VAu5 (space group P2/m) by HSEsol → average DOS within approximately ±0.4 eV of the Fermi level 0.280 states/eV per atom, maximum atom-resolved spin moment 2.634 μ_B
La2YFe3Si6 (space group C2/m) by MS0 → average DOS within approximately ±0.4 eV of the Fermi level 0.712 states/eV per atom
La6N2Se3S (space group C2) by r2SCAN-L → average DOS within approximately ±0.4 eV of the Fermi level 0.449 states/eV per atom
Zr3TiPd2 (space group Amm2) by TM → average DOS within approximately ±0.4 eV of the Fermi level 0.755 states/eV per atom, energy of mixing ΔE_mix (reference states: Zr2Pd and Ti2Pd, both in space group I4/mmm) 26.14 meV/atom
TaNi2 (space group Cmmm) by r²SCAN → average DOS within approximately ±0.4 eV of the Fermi level 1.090 states/eV per atom, highest Γ-point phonon frequency of the simulation cell 242.1 cm^-1
B2 rhodium aluminide (space group Pm-3m) by HSE → average DOS within approximately ±0.4 eV of the Fermi level 0.203 states/eV per atom
Hf2ZrGa3Al6 (space group Fmmm) by LDA → average DOS within approximately ±0.4 eV of the Fermi level 0.318 states/eV per atom
CaZnSi (space group Cmcm) by r2SCAN+D4 → average DOS within approximately ±0.4 eV of the Fermi level 0.239 states/eV per atom
HfTa3Ga4Sb4 (space group I4mm) by LDA (VWN) → average DOS within approximately ±0.4 eV of the Fermi level 0.536 states/eV per atom
CrHfAs2 (space group P-3m1) by HSE → average DOS within approximately ±0.4 eV of the Fermi level 0.331 states/eV per atom, maximum atom-resolved spin moment 3.393 μ_B
ordered Hf0.5Zr0.5Ir2Ga (space group Cmmm) by r²SCAN → average DOS within approximately ±0.4 eV of the Fermi level 0.225 states/eV per atom, highest Γ-point phonon frequency of the simulation cell 264.0 cm^-1, energy of mixing ΔE_mix (reference states: HfIr2Ga and ZrIr2Ga, both in space group I4/mmm) 0.300 meV/atom
Ca2NiIn (space group P4/mmm) by GGA-PBEsol → average DOS within approximately ±0.4 eV of the Fermi level 0.652 states/eV per atom, highest Γ-point phonon frequency of the simulation cell 211.3 cm^-1
MgCuZn2Se4 (space group I-42m) by AM05 → average DOS within approximately ±0.4 eV of the Fermi level 0.560 states/eV per atom
NbV3Ni8 (space group Immm) by r2SCAN+SOC → average DOS within approximately ±0.4 eV of the Fermi level 0.649 states/eV per atom
ordered Cu5Sn0.5Ge0.5 (space group C2/m), at 1.5 GPa by GGA-PBEsol → average DOS within approximately ±0.4 eV of the Fermi level 0.290 states/eV per atom
In4GaBSb6 (space group C222) by GGA-PBEsol → average DOS within approximately ±0.4 eV of the Fermi level 0.093 states/eV per atom, G_VRH 23.64 GPa, VRH-averaged elastic modulus E 61.15 GPa, ν (Hill average) 0.293, empirically predicted hardness H_V 3.570 GPa, polycrystalline longitudinal sound velocity 3.733 km s⁻¹
Sn2PbGeSe8 (space group P2/m) by r2SCAN+rVV10 → average DOS within approximately ±0.4 eV of the Fermi level 0.482 states/eV per atom
ZrZnAl2 (space group Cmmm) by HLE17 → average DOS within approximately ±0.4 eV of the Fermi level 0.268 states/eV per atom
Sr3ZnCuO5 (space group Imm2) by HSE → average DOS within approximately ±0.4 eV of the Fermi level 0.053 states/eV per atom
CrRu3 (space group Pm-3m) by HSE → average DOS within approximately ±0.4 eV of the Fermi level 0.812 states/eV per atom, highest Γ-point phonon frequency of the simulation cell 253.3 cm^-1
ScCuSi (space group Cmcm) by LDA → average DOS within approximately ±0.4 eV of the Fermi level 0.490 states/eV per atom
Zn2YSi2 (space group P4/mmm) by HSE12 → average DOS within approximately ±0.4 eV of the Fermi level 0.221 states/eV per atom, highest Γ-point phonon frequency of the simulation cell 504.1 cm^-1
AgAuAl2 (space group P4mm) by MS2 → average DOS within approximately ±0.4 eV of the Fermi level 0.266 states/eV per atom
NbSi2 (niobium disilicide) (space group P2_1/m) by vdW-DF → average DOS within approximately ±0.4 eV of the Fermi level 0.395 states/eV per atom